{"compound": "Ti₃TaRh₄", "space_group": "#51", "method": "r²SCAN", "Ti–Rh nearest-neighbor distance [Å]": 2.64, "Ta–Rh nearest-neighbor distance [Å]": 2.69}